According to r²SCAN+U+rVV10, Tl2Mn3Cl8 (space group C2/m, No. 12) has a VB1–VB2 splitting in the spin channel of the VBM of 0.03 eV. At the r2SCAN meta-GGA level, Nb2Cr2C3 (space group C2/m, No. 12) shows a largest sphere-integrated spin magnetic moment of 1.20 μ_B. According to r2SCAN meta-GGA, BaIrIn4 (space group Pmma, No. 51) has an orbital-resolved DOS at EF for Ba 5d (eV⁻¹ per Ba atom) of 0.26, an orbital-resolved DOS at EF for Ir 5d (eV⁻¹ per Ir atom) of 0.29, an orbital-resolved DOS at EF for In 5s (eV⁻¹ per In atom) of 0.032 and an orbital-resolved DOS at EF for In 5p (eV⁻¹ per In atom) of 0.25. According to r2SCAN meta-GGA, Y4GaGe3 (space group Pmm2, No. 25) has a real part of the dielectric function at 633 nm of 8.5 and an Im(ε) at 633 nm of 12.